| compound | space group | functional | result |
|---|---|---|---|
| RbTlHgCl4 | P21/m | r2SCAN+rVV10 | conduction-band density-of-states effective mass 2.2 m₀; effective density of states in the conduction band at 300 K 8e+19 per cm³; energy separation between the two lowest conduction bands 0.16 eV; hole effective mass m_p* 4.8 m₀; hole DOS mass m_dh 7.4 m₀; valence-band effective DOS at 300 K 5.1e+20 per cm³ |
| monoclinic C₇H₅I₂O₂Re | C2/m | r2SCAN+rVV10 | conduction-band density-of-states effective mass 6.1 m₀; effective density of states in the conduction band at 300 K 3.8e+20 per cm³; energy separation between the two lowest conduction bands 0.02 eV; hole effective mass m_p* 4.7 m₀; hole DOS mass m_dh 5.5 m₀; valence-band effective DOS at 300 K 3.3e+20 per cm³ |
| Fr3VCl6·4H2O | Immm | r2SCAN+U | conduction-band density-of-states effective mass 8.6 m₀; effective density of states in the conduction band at 300 K 6.3e+20 per cm³; CB1–CB2 separation within the CBM spin channel 1.66 eV; energy offset to the CBM of the other spin channel 1.26 eV; hole effective mass m_p* 13 m₀; hole DOS mass m_dh 7.4 m₀ |
| trigonal Rb₃Gd(PO₄)₂ | P-3m1 | DFT-r2SCAN | conduction-band density-of-states effective mass 25 m₀; effective density of states in the conduction band at 300 K 3.1e+21 per cm³; CB1–CB2 separation within the CBM spin channel 0.07 eV; energy offset to the CBM of the other spin channel 0.80 eV; hole effective mass m_p* 5.8 m₀; hole DOS mass m_dh 6.5 m₀ |